Calculations on Pd$_5$AlI$_2$ (#139) (structure optimized with r2SCAN) with PBEsol (remark: without dispersion, so weakly bound layers or chains may lie too far apart) yield a product ρλ of resistivity and mean free path (constant mean free path, along a) of 29.3 ×10⁻¹⁶ Ω m², a product ρλ of resistivity and mean free path (constant mean free path, along c) of 144 ×10⁻¹⁶ Ω m² and a product ρλ of resistivity and mean free path (constant mean free path, from the conductivity's mean over directions) of 39.9 ×10⁻¹⁶ Ω m².